| compound | system | theory | remark | core-level B 1s binding energy (from the vacuum level of the adsorbate-free surface, calibrated to one measured line) [eV] |
|---|---|---|---|---|
| Si₀.₅Ge₀.₅(100) with all dimers as OH–Si–Ge–H, alternating in orientation along the row | B atom (bonded to 3 F, and to O of the surface) of intact adsorbed BF3, at a coverage of 0.82/nm² | r2SCAN ΔSCF on r2SCAN+rVV10 geometries | its lab check passed, but had no case like this; one random arrangement of the alloy | 199.15 |